First-principles data

Within DFT (r2SCAN), LuSc(BO3)2 [R-3, No. 148] is found to have a r2SCAN high-frequency relative permittivity of 3.44. BaAlGeH [P3m1] was studied in derived from G0W0@r2SCAN (with r2SCAN's spin-orbit coupling added), where its computed distance of the quasiparticle gap (G₀W₀ with SOC) from 1.7 eV equals 0.43 eV. Within hybrid DFT (HSE06), NaZr2NbN4 [Cmmm] is found to have a density of 6.37 g/cm3. Within DFT (r2SCAN), TlNbO3 [Pm-3m] is found to have a formation energy of -2.23 eV atom⁻¹. Within DFT (r2SCAN), PdPtZn6 [P4/mmm, No. 123] is found to have a formation energy of -0.41 eV atom⁻¹. Within DFT (r2SCAN), SrCaZr2O6 [Pmn21] is found to have a total (electronic + ionic) dielectric constant of 34.6. PtHf2Se4S2 [P3m1] was studied in hybrid DFT (HSE06), where its computed band gap Eg equals 1.08 eV. D019 YAl3 [P63/mmc] was studied in r2SCAN+rVV10, where its density equals 3.62 g/cm3, its energy relative to competing phases equals -25 meV per atom, its E_coh equals 4.37 eV atom⁻¹ and its total density of states (TDOS) at EF equals 0.34 per eV per atom. Measurements on YAl3 (phase not stated) find a density of 3.613 g/cm³ (X-ray density). Li3B7O12 [P-1, No. 2] was studied in DFT (r2SCAN), where its computed band gap Eg equals 6.23 eV. LiThCuP2 [P3m1] was studied in DFT (LDA), where its density equals 6.78 g/cm3. Within DFT (r2SCAN), Li2MgGa [F-43m] is found to have a density of 2.62 g/cm3, an energy relative to competing phases of 6 meV per atom, an E_coh of 2.18 eV atom⁻¹ and a total density of states (TDOS) at EF of 0.28 per eV per atom. Cs2ZnSnSe4 [I-42m] was studied in DFT (r2SCAN), where its computed minimum direct energy gap equals 2.17 eV.